Calculated properties

Formula; Functional; Remark; Standard deviation over samples of the activation energy of the defect's diffusivity (charge +1, 100 to 400 °C) [eV]
interstitial hydrogen in amorphous gallium zinc oxide (Ga:Zn = 1:2); HSE06 + transition-state theory with r²SCAN prefactors; "a learned potential made the glass; the activation energy is too high, to judge by measurements"; 0.16